First-principles data

Compound & Space group & Method & Remark & Result \\
\hline
TiZrSi2 & P21/m, monoclinic & DFT-PBEsol & - & lowest zone-center optical phonon frequency (negative if imaginary) 160.5 cm^-1 \\
ZnHgSeTe & R3m, rhombohedral & PET-MAD-S 1.6+D3(BJ) (machine-learned potential) & - & lowest zone-center optical phonon frequency (negative if imaginary) 28.37 cm^-1 \\
MoW6 & C2/m, monoclinic & DFT-PBEsol & - & lowest zone-center optical phonon frequency (negative if imaginary) 100.6 cm^-1 \\
WHfSe4 & Cm & optB88-vdW & - & lowest zone-center optical phonon frequency (negative if imaginary) 73.43 cm^-1 \\
InScO3 & R-3, rhombohedral & MACE-MPA-0 (machine-learned potential) & - & lowest zone-center optical phonon frequency (negative if imaginary) 134.1 cm^-1 \\
Bi3SbSeTe5 & Cm, monoclinic & PET-OMAD-S (machine-learned potential) & - & lowest zone-center optical phonon frequency (negative if imaginary) 28.23 cm^-1 \\
YbBiSb & Amm2 & PET-OMat-S (machine-learned potential) & - & lowest zone-center optical phonon frequency (negative if imaginary) 13.56 cm^-1 \\
Sn2In3 & C2/m, monoclinic & PET-OMAD-S (machine-learned potential) & doubtful: it relaxed to a cell whose proportions differ from the given one's by over 8% & lowest zone-center optical phonon frequency (negative if imaginary) 28.16 cm^-1 \\
NiTiSi2 & Pmmn, orthorhombic & DFT (LDA) & - & lowest zone-center optical phonon frequency (negative if imaginary) 133.6 cm^-1 \\
InAgAu3 & P3m1, trigonal & MACE-MPA-0 (machine-learned potential) & - & lowest zone-center optical phonon frequency (negative if imaginary) 43.86 cm^-1 \\
Ga2Sc3N5 & C2/m, monoclinic & DFT-PBEsol & - & lowest zone-center optical phonon frequency (negative if imaginary) 83.27 cm^-1; orientationally averaged electronic relative permittivity εr,∞ 9.865; long-wavelength index of refraction (isotropic average) 3.141 \\
Ga5P2As3 & Imm2, orthorhombic & MACE-MPA-0 (machine-learned potential) & - & lowest zone-center optical phonon frequency (negative if imaginary) 68.25 cm^-1 \\
SnPtS4 & C2/m & PET-MAD-S 1.6+D3(BJ) (machine-learned potential) & - & lowest zone-center optical phonon frequency (negative if imaginary) 30.88 cm^-1 \\
AlGa2AsSb2 & Imm2, orthorhombic & DFT-PBEsol & - & lowest zone-center optical phonon frequency (negative if imaginary) 50.27 cm^-1 \\
ZnCuSrGe2 & I-4m2, tetragonal & PET-OMat-S (machine-learned potential) & - & lowest zone-center optical phonon frequency (negative if imaginary) 38.40 cm^-1 \\
W2NbSi6 & C2/m, monoclinic & DFT-PBE & - & lowest zone-center optical phonon frequency (negative if imaginary) 126.3 cm^-1 \\
NbTaHfC3 & Imm2, orthorhombic & PET-OMAD-S (machine-learned potential) & - & lowest zone-center optical phonon frequency (negative if imaginary) 130.4 cm^-1 \\
Sc2Y2Si3 & P-6m2, hexagonal & PET-OMat-S (machine-learned potential) & - & lowest zone-center optical phonon frequency (negative if imaginary) 56.34 cm^-1 \\
SnZrS4 & P2/m, monoclinic & DFT (LDA) & - & lowest zone-center optical phonon frequency (negative if imaginary) 45.14 cm^-1 \\
La2NiSnO6 & P21/c & DFT-PBE & - & lowest zone-center optical phonon frequency (negative if imaginary) 73.51 cm^-1 \\
MgGeO3 (magnesium metagermanate) & C2/m, monoclinic & DFT-PBEsol & - & lowest zone-center optical phonon frequency (negative if imaginary) 136.1 cm^-1 \\
K4BePAs & R3m & PET-MAD-S 1.6 (machine-learned potential) & - & lowest zone-center optical phonon frequency (negative if imaginary) 48.79 cm^-1 \\
ZrSiC2 & P63mc, hexagonal & PET-OMAD-S (machine-learned potential) & - & lowest zone-center optical phonon frequency (negative if imaginary) 59.88 cm^-1 \\
NbMo2 & Fmmm & PET-MAD-S 1.6 (machine-learned potential) & - & lowest zone-center optical phonon frequency (negative if imaginary) 121.7 cm^-1 \\
Pt2Ti2GeSi & R3m, rhombohedral & DFT-PBEsol & - & lowest zone-center optical phonon frequency (negative if imaginary) 89.83 cm^-1 \\
VGeO4 & Cmmm & DFT-PBEsol & - & lowest zone-center optical phonon frequency (negative if imaginary) 137.3 cm^-1 \\
Zn5Se4Te & R3m, rhombohedral & Stillinger-Weber (force field) & - & lowest zone-center optical phonon frequency (negative if imaginary) 39.85 cm^-1 \\
GeBi2I2 & R-3m, rhombohedral & DFT (LDA) & - & lowest zone-center optical phonon frequency (negative if imaginary) -40.45 cm^-1 \\
PdRuGdSi2 & I-4m2, tetragonal & SevenNet-l3i5 (machine-learned potential) & - & lowest zone-center optical phonon frequency (negative if imaginary) 91.83 cm^-1 \\
C (carbon) & R-3m, rhombohedral & rev-vdW-DF2 & - & lowest zone-center optical phonon frequency (negative if imaginary) 14.13 cm^-1 \\
ZrYbSi2 & Amm2, orthorhombic & MACE-MPA-0 (machine-learned potential) & - & lowest zone-center optical phonon frequency (negative if imaginary) 123.5 cm^-1 \\
ZrHf2CN2 & I4/mmm, tetragonal & MACE-MPA-0 (machine-learned potential) & - & lowest zone-center optical phonon frequency (negative if imaginary) 106.1 cm^-1 \\